Computed values

formula; method; remark; result
Fm-3m ThN(100) on Pnma SrSnO3(010); r2SCAN+rVV10; -; "smallest cross-interface atomic separation 2.09 Å; interfacial dipole -0.714 eV"
P42/mnm CoGa3(001) on P63/mmc YCuO2(11-22); r2SCAN+rVV10; -; "smallest cross-interface atomic separation 1.84 Å; interfacial dipole 0.765 eV"
RhGe on AlSb(110); r2SCAN with HSE06 band edges; "this method failed a lab check: a barrier's change between two contacts on one III–V crystal; this method failed a lab check: a barrier's change between two nitrides or other such compounds on Si or Ge"; "n-SBH 1.01 eV; p-SBH 0.564 eV"
Fm-3m RbI(100) on Fd-3m Si(100); r2SCAN+rVV10; -; "work of separation W_sep 0.342 J/m2; smallest cross-interface atomic separation 2.81 Å; interfacial dipole -1.81 eV"
YOI on ZrS3; r2SCAN+rVV10 with HSE06 band edges; this method failed a lab check: barrier for holes; valence band offset (ZrS3 relative to YOI) 0.219 eV
amorphous ZrO2 with a CaTi overlayer; r²SCAN; a learned potential made the glass; "Φ_m,vac (separated metal slab) 3.01 eV; unrelaxed work of adhesion 3.90 J/m2"
Im-3m Nb(110) on P-62m CaAgAs(10-10); r2SCAN+rVV10; -; "smallest cross-interface atomic separation 2.64 Å; interfacial dipole 1.14 eV"
I4/mmm Ba2HfS4(001) on C2/c BiVO4(010); r2SCAN+rVV10; -; "work of separation W_sep 0.984 J/m2; smallest cross-interface atomic separation 2.71 Å; interfacial dipole -1.72 eV"
Fm-3m RbCl(100) on I4/mmm Ca4Sb2O(001); r2SCAN+rVV10; -; "work of separation W_sep 0.621 J/m2; smallest cross-interface atomic separation 2.90 Å; interfacial dipole -1.86 eV"
C2/m As2Te3(201) contacted by Pnma Co2Si(100); r2SCAN+rVV10 with HSE06 band edges; this method failed a lab check: a barrier's change between two metals on one substrate; "n-SBH 0.313 eV; p-SBH 0.353 eV"
P42/mnm SnO2(100) on R-3c FeBO3(10-11); r2SCAN+rVV10; -; "work of separation W_sep 1.33 J/m2; smallest cross-interface atomic separation 1.43 Å; interfacial dipole 0.522 eV"
Pnma Sr3GeO(010) on I4/mmm SrO2(001); r2SCAN+rVV10; -; "work of separation W_sep 0.763 J/m2; smallest cross-interface atomic separation 2.41 Å; interfacial dipole 0.164 eV"
Ge(111) with an Al overlayer; r²SCAN; -; interfacial energy γ 0.821 J/m2
Fm-3m DyH2(111) on Fm-3m YH2(111); r2SCAN+rVV10; -; "work of separation W_sep 2.08 J/m2; smallest cross-interface atomic separation 2.24 Å; work function of DyH2 minus that of YH2 0.0300 eV"
C2/m Ni3Sn4(100) on P4/nmm WO3(001); r2SCAN+rVV10; -; "smallest cross-interface atomic separation 1.95 Å; interfacial dipole -1.98 eV"
P4/nmm SnO(001) on F-43m ZnS(100); r2SCAN+rVV10; -; "work of separation W_sep 0.567 J/m2; smallest cross-interface atomic separation 2.86 Å; interfacial dipole -0.972 eV"